- Cs2SnH6 (Fm-3m): DFT-PBEsol conduction-band effective mass 0.41 m_e